Calculated properties

At the HSE06-D3(BJ)//r2SCAN+rVV10 level, a neutral Pb atom on Ge's site in H-terminated Ge(111) (A = 1.25 nm² per surface cell) (remark: r2SCAN+rVV10 missed its lab check) shows a segregation energy from the eighth atomic layer to the top atomic layer (negative if favourable) of 0.22 eV, a segregation energy from layer 8 to layer 2, negative if favorable of 0.02 eV, a segregation energy E(L3) − E(L8) of -0.05 eV and a 8th-to-4th-layer segregation energy (negative if favourable) of -0.01 eV.